First-principles data

wurtzite gallium(III) nitride, (Sn_Ga + Mn_Ga) complex, charge +1, spin 2, about C1 symmetry, nucleus: Ga with 4 N at 1.92 to 1.96 Å, 3.26 Å from the atom with the most spin | r²SCAN on HSE06 geometries | ⁶⁹Ga quadrupole coupling constant 10.3 MHz | integrated spin magnetization in the atom's Voronoi volume 0.015 electrons